Calculated properties

cubic Ga<sub>3</sub>Nd (Pm-3m)
functional: PET-OMat-S (machine-learned potential)
atomic volume: 21.4 Å³ per atom

cubic AuLi<sub>2</sub>Sb (F-43m)
functional: PBE+D3(BJ)
remark: without LO-TO splitting
highest phonon wavenumber at q = 0 (without LO–TO splitting): 323 cm-1